Simulation summary

TS1 structure on the aqueous-phase pathway for Sn–O scission of Sn(OH)3-OSn(OH)3 (a molecular model of SnO2) by the HF2⁻ anion, 3 further explicit waters, etchant at 1 mol/L, a path on which the metal first binds the new group; at this point: Sn-F forms and H transfer by ωB97M-V/SMD//B3LYP-D4 => WBI of the Sn–O bond to the leaving group 0.36, Wiberg bond index (WBI) for the incipient Sn–F bond 0.16
Ruddlesden-Popper Sr5Ti4O13 with 2 K for Sr and 2 Ta for Ti in 2 formula units, lowest arrangement found, stress-free, space group C2, the ideal Ruddlesden-Popper cell's axes a ≤ b by r2SCAN+rVV10 (remark: not checked against measurements; includes local shifts around the defects) => avg. Ti polar shift ∥ a 0.000 Å, polar displacement parallel to b averaged over titanium sites 0.000 Å, polar displacement parallel to c averaged over titanium sites 0.003 Å
bcc Mo Σ13(431)[-111] symmetric tilt GB with Sc solute, 0.99 solutes per nm² of boundary by RPBE (remark: the same calculation in r2SCAN missed its lab check) => segregation energy at the most stable site, relative to the most stable site in bulk Mo (negative = bound) -0.69 eV
pristine β-Si3N4(0001), Cl atom (bonded to Si of the surface; one of 2 alike) of reacted Si2Cl6 (split into Cl4Si2 (on N and Si) and 2 × Cl (on Si)), adsorbed at a surface density of 0.67 × 10¹⁴ per cm² by r2SCAN on r2SCAN+rVV10 geometries (remark: the surface is metastable, as it has a lower form; other products may be lower) => Bader effective charge of chlorine in the ground state -0.75 e, Bader charge on core-ionised Cl, counting the hole's positive charge 0.02 e, Bader electron gain ΔN of the adsorbate in response to core ionization (overestimates the transferred charge) 0.20, highest minus lowest initial-state Cl 2p3/2 core-level shift (CLS) among like atoms 0.06 eV
hydroxyl-covered hexagonal La2O3(0001) bearing 10.0 OH groups per square nanometer, O atom (in AlClHO; bonded to H and Al; accepting an H bond from O) of the adsorbed product of the step O-AlCl2* + H2O → O-AlCl(OH)* + HCl (earlier: AlCl3 monomer binds at O-H and loses Cl as HCl), adsorbed at a surface density of 0.83 × 10¹⁴ per cm² by r2SCAN+rVV10 (remark: one of several forms of this termination; the surface is metastable, as it has a lower form; the product may have lower forms) => bond distance R(O–H) 0.96 Å, bond distance R(O–Al) 1.73 Å, H···acceptor distance of the hydrogen bond accepted from O 2.05 Å, vertical offset Δz from the highest non-H atom of the pre-adsorption surface 2.1 Å
dissociation of adsorbed Ni(CH2CHCH2)2 into adsorbed Ni(CH2CHCH2) and CH2CHCH2 on the Al-terminated NiAl(100) surface by RPBE//rev-vdW-DF2 (remark: the top lies below the separated reactants or products) => Ea from the adsorbed reactant -0.11 eV, TS energy vs. gas-phase reactant -2.23 eV
α-cristobalite SiO2(101) surface with 4.9 single silanol groups/nm², reaction Ta-O-H* + SiH(NMe2)3 → Ta-O-SiH(NMe2)2* + HNMe2 (next cycle's ligand exchange; following O-H* + TaCl5 → O-TaCl4* + HCl and then O-TaCl4* + H2O → O-TaCl3(OH)* + HCl and then O-TaCl3(OH)* + H2O → O-TaCl2(OH)2* + HCl and then O-TaCl2(OH)2* + H2O → O-TaCl(OH)3* + HCl and then O-TaCl(OH)3* + H2O → O-Ta(OH)4* + HCl; the grafted Ta is bonded to one O and one OH of the surface), lateral cell size 1.63 nm² by RPBE//r2SCAN+rVV10 (remark: r2SCAN+rVV10 missed its lab check on barriers; a barrierless path may exist; a higher saddle may lie on the way; the saddle covers only a later part of the step; the saddle covers only part of the step) => Ea,rev (from adsorbed products) 0.81 eV
cubic AlN (space group F-43m), sheared along [1-10] on (111), cell otherwise free to relax by PBEsol => true shear stress at a shear strain of 21% 11.0 GPa, true shear stress at a shear strain of 24.5% 11.7 GPa, true shear stress at a shear strain of 28% 12.1 GPa, true shear stress at a shear strain of 31.5% 12.0 GPa, true shear stress at a shear strain of 35% 10.3 GPa
GaN, indium-magnesium pair (In_Ga–Mg_Ga), charge 0, spin 1/2, about C1 symmetry, nucleus: In with 4 N at 2.07 to 2.13 Å, part of the defect, 4.6 Å from the atom with the most spin by HSE06 (remark: may not be the lowest state of this charge; the cell is far too small for this state; sensitive to the k-mesh; the isotropic part lacks core polarization) => smallest-magnitude principal value of the ¹¹⁵In hyperfine tensor -61.0 MHz, indium-115 hyperfine tensor eigenvalue with the second-largest absolute value -69.9 MHz, ¹¹⁵In hyperfine A-tensor eigenvalue with the largest absolute value -70.5 MHz
Ti2AlN (space group P63/mmc), Re migration by the interstitial mechanism by r2SCAN (remark: not checked against measurements) => Em in the (001) plane 0.65 eV, highest saddle-point energy along the Re diffusion path relative to bulk Re 3.31 eV
antipolar orthorhombic (Pbca) ZrO2, clamped to the polar phase's (101) plane at +2% biaxial strain, in its own lowest orientation by LDA (remark: not checked against measurements) => relative energy with respect to the ferroelectric Pca2_1 film -5.2 meV per formula unit
amorphous 2:1:2 indium-gallium-zinc oxide, O atom (of a hydroxyl; neighbours Zn at 1.99 Å (which has 4 O), Ga at 2.05 Å (6 O), Zn at 2.08 Å (5 O); H at 0.969 Å; 0.97 Å from the defect) at interstitial H (charge +1; as a hydroxyl; nearest metals Zn at 2.3 Å, Ga at 2.5 Å, Zn at 2.5 Å, In at 2.7 Å and Ga at 2.9 Å) by HSE06 on r2SCAN geometries (remark: such values missed their lab check; a learned potential made the glass) => ¹⁷O C_Q -6.76 MHz, η (EFG) 0.69
short-circuited Mo(110)/wurtzite Al0.67Sc0.33N(0001)/Mo(110) capacitor, 8 cation planes thick, ordered alloy with zigzag chains of the rarer cation, bcc Mo strained to fit the film, abrupt single-domain model, polarized from bottom to top, with one N moved from the film's outermost layer into the electrode at the top interface, one per 83 Å², neutral cell, planes counted from the interface that the polarization points away from by r2SCAN+rVV10 (remark: not checked against measurements) => local band energy relative to EF in cation plane 1, with the defect minus without -0.01 eV, local band energy relative to EF in cation plane 2, with the defect minus without -0.04 eV, local band energy relative to EF in cation plane 3, with the defect minus without -0.08 eV, local band energy relative to EF in cation plane 4, with the defect minus without -0.13 eV, local band energy relative to EF in cation plane 5, with the defect minus without -0.17 eV, local band energy relative to EF in cation plane 6, with the defect minus without -0.20 eV
gas-phase reaction Cr(CO)4(N2)⁻ → Cr(CO)3(N2)⁻ + CO by ωB97M-V//ωB97X-D3(BJ) (remark: not checked against measurements; the double hybrid and the other functionals disagree) => ΔE_diss(0 K) 1.80 eV
H interstitial in amorphous In-Sn-Zn-O (In:Sn:Zn = 3:1:2), per-site values, averaged by HSE06 (relaxed in HSE06) (remark: a learned potential made the glass; probably too shallow; leaves out levels buried in the valence band, so may be too shallow) => occupied Kohn-Sham level of H relative to the CBM, charge state -1 -1.75 eV
pristine β-Ga2O3(010), C atom (in C4H12NSi; bonded to 3 H and N; 2.3 Å above the adsorbate-free surface's top heavy atom) of reacted SiMe2(NMe2)2 (split into C4H12NSi (on Ga and O) and C2H6N (on Ga)), adsorbed at a surface density of 0.73 × 10¹⁴ per cm² by HSE06 ΔSCF on r2SCAN+rVV10 geometries (remark: not checked against measurements; the surface is metastable, as it has a lower form; other products may be lower) => C 1s core-electron binding energy shift (ΔCEBE) from C with 3 H and one N as bonded neighbors in an isolated Me2Si(NMe2)2 molecule 0.31 eV
GaAs, boron-copper pair (B_Ga–Cu_Ga), Cs geometry, charge q = -2 by r2SCAN => mean B–As distance over 4 neighbors of the defect B atom in a 64-site cell with one k-point 2.178 Å, net spin magnetic moment 0 μ_B
added Au atom in a-HfO2, q = +1, ensemble mean over amorphous models, lowest-energy site in each by r2SCAN (remark: this method missed its lab check; a learned potential made the glass) => minimum interatomic distance to Au 2.02 Å
bare tetragonal SrTiO3(001), SrO-ended, ordered monolayer of the amine C12H27N (R-NH2 → RNH2*, R = dodecyl), grafting density 4.95 molecules/nm², 3 per simulation cell by rev-vdW-DF2 (remark: this kind of calculation missed its lab check; such tilts were far too large) => tail tilt ⟨θ⟩ from the surface normal 32.3 degrees
reaction Ni(iPr-dad)2* → Ni(CH3CH(CH3)NCHCHNC(CH3)CH3)(iPr-dad)* + H* on Ni/Si-terminated NiSi(010) (axes b < a < c), iPr-dad: 1,4-diisopropyl-1,4-diazabutadiene by optB88-vdW//rev-vdW-DF2 (remark: the same calculation in rev-vdW-DF2 missed its lab check) => Ea from the adsorbed reactant 1.10 eV, TS energy vs. gas-phase reactant -2.30 eV
amorphous In-Ga-Zn oxide (In:Ga:Zn = 2:3:1), O atom (bonded to 1 In, 2 Ga and 1 Zn at 1.95 to 2.21 Å), defect-free, quenched sample 8 by LAK on r2SCAN geometries (remark: such values missed their lab check; a learned potential made the glass) => ¹⁷O C_Q -2.74 MHz
S-for-Mo substitution at the coincidence interface of O-terminated α-quartz SiO2(0001) on tetragonal MoSi2(110), most energetically favourable site, 1 impurity atom per 1.59 nm², cell matching 9:7, misorientation 19°, strain on SiO2 4.4%/4% by r2SCAN (remark: an idealized interface, with no sites tried inside the SiO2; the partner has distorted) => d_min(S-Si) at the S solute 2.42 Å, d_min(S-Mo) at the S solute 2.53 Å, d_min(S-O) at the S solute 3.04 Å, Bader partial charge of the S impurity atom -0.82 e, V_Voronoi of the S solute 17.2 Å^3
non-crystalline In-Ga oxide of metal composition In:Ga = 1:5, Ga atom (bonded to 5 O; to 4 O without the defect; 3.81 Å from the defect) at an O vacancy with one H 2.9 Å away (charge -1; as H on metal; the missing O was bonded to 4 Ga; the metals nearest to the vacant site are Ga at 1.4 Å, Ga at 1.5 Å, Ga at 2.4 Å, Ga at 3.5 Å and Ga at 3.8 Å) by r2SCAN (remark: such values missed their lab check; a learned potential made the glass; metals trap two of the electrons, and in HSE06 such forms are almost never as stable as charge +1) => ⁷¹Ga quadrupole coupling constant (C_Q) 18.5 MHz, η (EFG) 0.38
interstitial H at the coincidence interface of C54 TiSi2(001) with N-terminated wurtzite AlN(000-1), 0.79 nm² per solute atom, 4:9 coincidence of surface unit cells, 0.1° in-plane rotation, strain in AlN of 2.5% and 1.9%, a-axis shortest and c-axis longest by PBEsol (remark: not checked against measurements; an idealized interface, with no sites tried inside the AlN) => lowest segregation energy relative to an interstitial site in bulk TiSi2 (negative = favored) -0.71 eV